Computed values

ScMnCl$_5$ (space group C2/c, monoclinic), magnetic configuration: parallel by r2SCAN => atomic volume 27.9 A^3/atom